r2SCAN meta-GGA predicts that Fe3 Ir1 Zr2 in R3̄m, #166 has a saturation magnetisation μ_0M_s of 0.83 T and a DOS spin polarization at E_F of -16 %.

r2SCAN+U gives KPu2Br8 in P-1 a saturation magnetisation μ_0M_s of 0.26 T and a DOS spin polarization at E_F of 100 %.

r2SCAN meta-GGA predicts that Ba2Pt2In in Immm has a saturation magnetisation μ_0M_s of 0.034 T and a DOS spin polarization at E_F of -8 %.

r2SCAN meta-GGA gives Ge2 Ir1 Sc6 in P6̄2m, #189 a saturation magnetisation μ_0M_s of 0.10 T and a DOS spin polarization at E_F of 73 %.

r2SCAN+U+rVV10 predicts that H2 Mg4 Ni1 O6 in P3̄m1, #164 has a saturation magnetisation μ_0M_s of 0.21 T.

r2SCAN+rVV10 predicts that Cd1 Cs1 Pu1 S3 in Cmcm, #63 has a saturation magnetisation μ_0M_s of 0.33 T.

r2SCAN+U predicts that Ca1 Cr3 Mg1 Na3 O24 Si8 in P2, #3 has a saturation magnetisation μ_0M_s of 0.25 T.

r2SCAN meta-GGA gives Ge4 Hf1 Sc1 Zr4 in P4/m, #83 a saturation magnetisation μ_0M_s of 0.052 T and a DOS spin polarization at E_F of 12 %.

r2SCAN+U+rVV10 gives Cs2 I6 K1 Mn1 in P3̄m1, #164 a saturation magnetisation μ_0M_s of 0.10 T and a DOS spin polarization at E_F of 100 %.

r2SCAN+U+rVV10 gives I8 In1 Mn3 in R3̄m, #166 a saturation magnetisation μ_0M_s of 0.40 T and a DOS spin polarization at E_F of -28 %.

r2SCAN meta-GGA predicts that Ti1 Y1 Zn4 in F4̄3m, #216 has a saturation magnetisation μ_0M_s of 0.30 T and a DOS spin polarization at E_F of 8 %.

r2SCAN meta-GGA gives In1 Sc3 Zr1 in C2/m, #12 a saturation magnetisation μ_0M_s of 0.096 T and a DOS spin polarization at E_F of 28 %.